* MgO [Fm-3m], Hf on Mg's site, charge +2, atom: Mg with 6 O at 2.04 to 2.17 Å, 3.1 Å from the defect: HSE06 ΔSCF on r2SCAN geometries (remark: such values missed their lab check, which had only other elements; the frozen core may make Mg's shifts 10 to 20% too large) Mg 2p XPS chemical shift relative to the defect-free host 0.90 eV